Calculated properties

Al3Au3La(100) slab (Pmmn), thickness t = 8.8 Å by PBEsol → surface energy per unit area 1.25 J/m²
AgAu4(110) slab (C2/m), thickness t = 3.4 Å by PBEsol (remark: doubtful) → DOS within ~0.2 eV of E_F 0.375 states/eV per atom
GaZn2 (I4/mmm), gallium-site cadmium, substitution level 1/9 by SevenNet-l3i5 (machine-learned potential) → ΔE_sub 0.05 eV
Sc3Pd2Zn (P4/mmm), (110) surface, 4.7 Å film by HSE06 → workfunction 3.44 eV
ordered In0.5Al0.125Ga0.375S0.75Se0.25, 2D form by LDA → EA 4.58 eV
Ta4SiSe8 (F-43m) by PBEsol → heat of formation -0.68 eV atom⁻¹
1T-titanium(IV) selenide, titanium-site yttrium, substitution level 1/9 by rVV10 → DOS within ~0.4 eV of E_F 0.295 states/eV per atom
Cd7S2Te5 (R3m), neutral cadmium vacancy defect (site 1 of 7), 42 atoms/cell by r²SCAN → mean outward NN displacement Δr around the defect -0.251 Å, greatest distance moved by any host atom 0.306 Å
Tl2MgSiTe2Se2 (C2) by LDA (remark: doubtful: the gap is so narrow that the bands may be inverted) → average electron effective mass 0.22 m_0
kawazulite (Bi2Te2Se), bismuth-site hafnium, substitution level 1/14 by HSE06+D3(BJ) (remark: doubtful: it includes the strain energy of another functional's geometry) → ΔE_sub -1.69 eV
ordered In0.2Ga0.8As0.6Sb0.4 (R3m), gallium-site germanium (next to 3 As and 1 Sb), substitution level 1/12 by PBEsol (remark: doubtful: it relaxed to a cell whose proportions differ from the given one's by over 8%) → ΔE_sub 1.07 eV
Zn5HgS4Se2 (P1), neutral antisite mercury on the sulfur sublattice (site 1 of 4), 24 atoms/cell by r²SCAN → mean outward NN displacement Δr around the defect 0.177 Å, greatest distance moved by any host atom 0.522 Å